{"compound": "Fm-3m Al (110)/Fm-3m Rb2Se (110) Schottky contact, coincidence cell 3", "method": "r2SCAN+rVV10 with HSE06 band edges", "remark": "this method failed a lab check: a barrier's change between two metals on one substrate", "electron barrier height [eV]": 0.541, "hole barrier height [eV]": 2.09}